## LaMn3AlN4 (I41/a)
r²SCAN results
calculated bandgap energy: 0.5 eV

## Zn2AuInO4 (R-3m)
r²SCAN results
remark: the crystal is unstable
energy change ΔE_rxn on separating out solid Zn: 2.86 eV per Zn atom

## NaF (P63/mmc)
r²SCAN results
mass per unit volume: 2.38 g/cm^3
cohesive energy E_c: 3.87 eV/atom
experiment: NaF (Fm-3m): cohesive energy = 761 kJ/mol (heats of formation); NaF (villiaumite, Fm-3m): density = 2.8 g/cm³ (from specific gravity)

## Ca2PtGeP4 (P-1)
r²SCAN results
calculated bandgap energy: 0.0 eV

## Ta2MoC2 (P4/nmm)
PET-MAD, harmonic, on a structure that the potential relaxed and DFT didn't results
lowest Γ-point optical phonon frequency from a machine-learned potential (negative if imaginary): 68 cm^-1
maximum phonon frequency at Γ from a machine-learned interatomic potential (no NAC): 688 cm^-1
lowest phonon frequency at cell-doubling wavevectors from a machine-learning potential (negative if imaginary): 35 cm^-1
largest imaginary phonon frequency from a machine-learning potential (given as negative, 0 if none): 0 cm^-1
maximum phonon frequency (machine-learning potential): 693 cm^-1
average phonon frequency from a machine-learning interatomic potential: 315 cm^-1

## Mn3Ni24Sn5(110) slab (Pm-3m)
r²SCAN results
surface formation energy: 2.0 J m⁻²

## TlAuHfO5 (P4212)
r²SCAN results
volume: 12 Å^3/atom

## Mg3O2(TeO3) (P-3m1)
r2SCAN+rVV10 results
calculated bandgap energy: 0.9 eV

## SrVO3 (P63/mmc)
r²SCAN results
largest local moment: 0.71 Bohr magnetons
μ_0M: 0.00 T
abs(P(E_F)): 0.00 %
magnetic energy difference ΔE = E_other − E_FM (lowest-energy other order): -10 meV per magnetic atom

## Zr3Mo2Co2Si2 (P21)
r²SCAN results
volume: 16 Å^3/atom

## RuO(NO3)2 (Cmcm)
r2SCAN+rVV10 results
heat of formation: -0.5 eV/atom

## CaRuSb2Te6 (P2/m)
r²SCAN results
E_compound − E_competing phases: 48 meV atom⁻¹
cohesive energy E_c: 3.23 eV/atom